ReRu3 in P63/mmc (+1.5% biaxial strain in the (10-10) plane) was studied in PET-OMAD-S (machine-learned potential), where its volume equals 13.9 Å³ per atom.